## monoclinic (NH4)2(HSO4)(H2PO4) [#4]
derived from diffusion Monte Carlo on cohesion (with LDA's fixed nodes) and from the RPA on formation and cohesion (on r²SCAN's orbitals) results
shortfall of the RPA's cohesive energy: 0.21 eV per atom

## tetragonal LiMgSbO4 [#91]
derived from diffusion Monte Carlo on cohesion (with LDA's fixed nodes) and from the RPA on formation and cohesion (on r²SCAN's orbitals) results
shortfall of the RPA's cohesive energy: 0.19 eV per atom

## BaAl4Se7 [Pc]
derived from diffusion Monte Carlo on cohesion (with LDA's fixed nodes) and from the RPA on formation and cohesion (on r²SCAN's orbitals) results
shortfall of the RPA's cohesive energy: 0.20 eV per atom

## triclinic C4P2F12 [#2]
derived from diffusion Monte Carlo on cohesion (with LDA's fixed nodes) and from the RPA on formation and cohesion (on r²SCAN's orbitals) results
shortfall of the RPA's cohesive energy: 0.32 eV per atom

## jadeite (NaAlSi2O6) [#15]
derived from diffusion Monte Carlo on cohesion (with LDA's fixed nodes) and from the RPA on formation and cohesion (on r²SCAN's orbitals) results
shortfall of the RPA's cohesive energy: 0.31 eV per atom

## Sr2(CN2)F2 [P-3m1]
derived from diffusion Monte Carlo on cohesion (with LDA's fixed nodes) and from the RPA on formation and cohesion (on r²SCAN's orbitals) results
shortfall of the RPA's cohesive energy: 0.27 eV per atom

## monoclinic Ba2P7Br [#11]
derived from diffusion Monte Carlo on cohesion (with LDA's fixed nodes) and from the RPA on formation and cohesion (on r²SCAN's orbitals) results
shortfall of the RPA's cohesive energy: 0.04 eV per atom

## trigonal BaSiTeO6 [#149]
derived from diffusion Monte Carlo on cohesion (with LDA's fixed nodes) and from the RPA on formation and cohesion (on r²SCAN's orbitals) results
shortfall of the RPA's cohesive energy: 0.18 eV per atom

## hexagonal SrP [#189]
derived from diffusion Monte Carlo on cohesion (with LDA's fixed nodes) and from the RPA on formation and cohesion (on r²SCAN's orbitals) results
shortfall of the RPA's cohesive energy: 0.03 eV per atom

## monoclinic Ba3Si4P6 [#11]
derived from diffusion Monte Carlo on cohesion (with LDA's fixed nodes) and from the RPA on formation and cohesion (on r²SCAN's orbitals) results
shortfall of the RPA's cohesive energy: 0.06 eV per atom

## monoclinic BaSeF [#12]
derived from diffusion Monte Carlo on cohesion (with LDA's fixed nodes) and from the RPA on formation and cohesion (on r²SCAN's orbitals) results
shortfall of the RPA's cohesive energy: 0.16 eV per atom

## tetragonal BaSr3SbAsO [#107]
derived from diffusion Monte Carlo on cohesion (with LDA's fixed nodes) and from the RPA on formation and cohesion (on r²SCAN's orbitals) results
shortfall of the RPA's cohesive energy: 0.08 eV per atom

## tetragonal Ba2TeSe2 [#139]
derived from diffusion Monte Carlo on cohesion (with LDA's fixed nodes) and from the RPA on formation and cohesion (on r²SCAN's orbitals) results
shortfall of the RPA's cohesive energy: 0.10 eV per atom

## orthorhombic AlTeI [#58]
derived from diffusion Monte Carlo on cohesion (with LDA's fixed nodes) and from the RPA on formation and cohesion (on r²SCAN's orbitals) results
shortfall of the RPA's cohesive energy: 0.20 eV per atom

## SrAl2S4 [Cccm]
derived from diffusion Monte Carlo on cohesion (with LDA's fixed nodes) and from the RPA on formation and cohesion (on r²SCAN's orbitals) results
shortfall of the RPA's cohesive energy: 0.17 eV per atom

## Mg2PN3 [Cmc21]
derived from diffusion Monte Carlo on cohesion (with LDA's fixed nodes) and from the RPA on formation and cohesion (on r²SCAN's orbitals) results
shortfall of the RPA's cohesive energy: 0.17 eV per atom

## As2Te2S [R-3m]
derived from diffusion Monte Carlo on cohesion (with LDA's fixed nodes) and from the RPA on formation and cohesion (on r²SCAN's orbitals) results
shortfall of the RPA's cohesive energy: 0.08 eV per atom

## monoclinic Ca5P8 [#12]
derived from diffusion Monte Carlo on cohesion (with LDA's fixed nodes) and from the RPA on formation and cohesion (on r²SCAN's orbitals) results
shortfall of the RPA's cohesive energy: 0.09 eV per atom

## tetragonal Sr2TeF2 [#139]
derived from diffusion Monte Carlo on cohesion (with LDA's fixed nodes) and from the RPA on formation and cohesion (on r²SCAN's orbitals) results
shortfall of the RPA's cohesive energy: 0.23 eV per atom

## antifluorite Na2S
derived from diffusion Monte Carlo on cohesion (with LDA's fixed nodes) and from the RPA on formation and cohesion (on r²SCAN's orbitals) results
shortfall of the RPA's cohesive energy: 0.10 eV per atom

## Ca2P2S6 [P21/c]
derived from diffusion Monte Carlo on cohesion (with LDA's fixed nodes) and from the RPA on formation and cohesion (on r²SCAN's orbitals) results
shortfall of the RPA's cohesive energy: 0.14 eV per atom

## rhombohedral Ba2CaB6O12 [#148]
derived from diffusion Monte Carlo on cohesion (with LDA's fixed nodes) and from the RPA on formation and cohesion (on r²SCAN's orbitals) results
shortfall of the RPA's cohesive energy: 0.32 eV per atom

## Ba4SrO5 [I4/m]
derived from diffusion Monte Carlo on cohesion (with LDA's fixed nodes) and from the RPA on formation and cohesion (on r²SCAN's orbitals) results
shortfall of the RPA's cohesive energy: 0.22 eV per atom

## cubic NaMgF3
derived from diffusion Monte Carlo on cohesion (with LDA's fixed nodes) and from the RPA on formation and cohesion (on r²SCAN's orbitals) results
shortfall of the RPA's cohesive energy: 0.19 eV per atom

## monoclinic SiP [#12]
derived from diffusion Monte Carlo on cohesion (with LDA's fixed nodes) and from the RPA on formation and cohesion (on r²SCAN's orbitals) results
shortfall of the RPA's cohesive energy: 0.09 eV per atom

## orthorhombic As2S5 [#43]
derived from diffusion Monte Carlo on cohesion (with LDA's fixed nodes) and from the RPA on formation and cohesion (on r²SCAN's orbitals) results
shortfall of the RPA's cohesive energy: 0.06 eV per atom

## monoclinic CaAl2O4 [#11]
derived from diffusion Monte Carlo on cohesion (with LDA's fixed nodes) and from the RPA on formation and cohesion (on r²SCAN's orbitals) results
shortfall of the RPA's cohesive energy: 0.27 eV per atom

## orthorhombic ordered Ba0.75Ca0.25O [#38]
derived from diffusion Monte Carlo on cohesion (with LDA's fixed nodes) and from the RPA on formation and cohesion (on r²SCAN's orbitals) results
shortfall of the RPA's cohesive energy: 0.16 eV per atom

## melilite-type Ba2MgSi2O7
derived from diffusion Monte Carlo on cohesion (with LDA's fixed nodes) and from the RPA on formation and cohesion (on r²SCAN's orbitals) results
shortfall of the RPA's cohesive energy: 0.25 eV per atom

## monoclinic BaSrSiS4 [#11]
derived from diffusion Monte Carlo on cohesion (with LDA's fixed nodes) and from the RPA on formation and cohesion (on r²SCAN's orbitals) results
shortfall of the RPA's cohesive energy: 0.14 eV per atom

## trigonal SrMg2N2 [#164]
derived from diffusion Monte Carlo on cohesion (with LDA's fixed nodes) and from the RPA on formation and cohesion (on r²SCAN's orbitals) results
shortfall of the RPA's cohesive energy: 0.09 eV per atom

## orthorhombic Ba2TeCl2 [#62]
derived from diffusion Monte Carlo on cohesion (with LDA's fixed nodes) and from the RPA on formation and cohesion (on r²SCAN's orbitals) results
shortfall of the RPA's cohesive energy: 0.17 eV per atom